Within HSE06, Sn substituting for Ga in TiIrZnGa (F-43m) (1 in 8) (remark: doubtful: it includes the strain energy of another functional's geometry) is found to have a substitution energy of 1.28 eV. Within r²SCAN, a substitutional chromium impurity at the germanium site (site 1 of 3) in IrGe<sub>4</sub> (P3<sub>1</sub>21, No. 152) (site fraction 1/24) is found to have a density of states within about 0.4 eV of the Fermi level of 0.247 states/eV per atom, a spin polarisation near the Fermi level of 13.68 %, a net spin moment of the cell of 3.667 μB and a largest spin moment on one atom of 3.571 μB. Within PBEsol, a (001) slab of PdNi<sub>4</sub>Cu<sub>4</sub> (I4/mmm, No. 139) (t<sub>film</sub> = 5.3 Å) is found to have a computed band gap of 0.00 eV. Within HSE06, a film, in (111) orientation, of Pd<sub>2</sub>Ni<sub>6</sub>N (approximately 8 Å thick, indexed in the ordered unit cell, with Cu on the outermost Ni sites) is found to have a magnetic moment of 0.34 μB/atom. A substitutional aluminum impurity at the mercury site (site 1 of 2) in Cd<sub>3</sub>Hg<sub>2</sub>Zn<sub>2</sub>S<sub>7</sub> (Cm, No. 8) (site fraction 1/6) was studied in HSE06, where its computed widest gap near the Fermi level equals 1.369 eV and its computed gap between filled and empty levels equals 0.000 eV. Within LDA, a substitutional iron impurity at the titanium site in TiS<sub>2</sub> (I4<sub>1</sub>/amd, No. 141) (site fraction 1/8) (remark: doubtful: the moment doesn't fit the electron count, so bands are partly filled on this k-mesh) is found to have a net spin moment of the cell of 1.736 μB and a largest spin moment on one atom of 1.399 μB. A neutral arsenic vacancy (7-fold site) in HfZrTiPdNi<sub>3</sub>As<sub>4</sub> (P1, No. 1) (supercell size: 33 atoms) was studied in r2SCAN+rVV10, where its computed gap between filled and empty levels equals 0.000 eV. A neutral thallium vacancy in Tl<sub>2</sub>HgSiSe<sub>4</sub> (I-42m, No. 121) (32 atoms per supercell, pure elements as reference) was studied in LDA (remark: doubtful: it includes the strain energy of another functional's geometry), where its formation energy equals 1.42 eV. A (001) slab of Ag<sub>2</sub>Te<sub>3</sub> (Immm, No. 71) (t<sub>film</sub> = 14.9 Å) was studied in HISS, where its density of states within about 0.2 eV of the Fermi level equals 0.282 states/eV per atom. Within PBEsol, a (110) slab of Hf<sub>2</sub>PdAu<sub>3</sub> (P4mm, No. 99) (t<sub>film</sub> = 9.9 Å) is found to have a density of states within about 0.2 eV of the Fermi level of 0.516 states/eV per atom. Within r2SCAN+SOC, a substitutional tantalum impurity at the platinum site in Cr3Si-type Nb<sub>3</sub>Pt (site fraction 1/8) is found to have a density of states within about 0.4 eV of the Fermi level of 0.925 states/eV per atom. ZrIrCoZn (F-43m, No. 216) was studied in PBEsol, where its density of states within about 0.4 eV of the Fermi level equals 0.414 states/eV per atom. A (100) slab of TaNb<sub>2</sub>Mo<sub>3</sub> (Cmm2, No. 35) (t<sub>film</sub> = 9.6 Å) was studied in r2SCAN+SOC (remark: doubtful: it includes the strain energy of another functional's geometry), where its surface energy equals 3.22 J/m2. Te<sub>2</sub>AsPS (C2/m, No. 12) was studied in LDA, where its bulk modulus equals 42 GPa. A neutral palladium vacancy (12-fold site) in YPd<sub>5</sub>Sn (P4/mmm, No. 123) (28 atoms per supercell, pure elements as reference) was studied in PET-OMat-S (machine-learned potential), where its formation energy equals 1.72 eV. Within vdW-DF, neutral hydrogen in an interstitial position in MgHf<sub>4</sub>N<sub>5</sub> (I4/m, No. 87) (supercell size: 30 atoms) is found to have a density of states within about 0.4 eV of the Fermi level of 0.197 states/eV per atom.